Simulation summary

crystal	system	functional	remark	average metal–nitrogen bond distance for N bonded to 3 cations at the negatively poled surface [angstrom]	mean Bader charge qB of nitrogen with 3 cation neighbours at the negatively polarised face [e]	mean bond distance to the cations for 3-coordinate NH on the negatively polarised face [angstrom]	average Bader charge of NH coordinated to 3 cations on the negatively polarized surface [e]
wurtzite GaN (0001) slab model (space group P63mc, 6 cation layers, no substrate)	2×2 cell, with 3 × (NH2⁻ added on the positive face and H⁺ added on the negative face) per 35 Å² cell	r²SCAN+rVV10	not checked against measurements	1.88	-1.60	1.96	-1.10